DFT results

* ScInTe2 [R-3m]: r2SCAN+rVV10 volume per atom 30 Å³/atom
* CuBe4Al [F-43m]: r²SCAN volume per atom 9 Å³/atom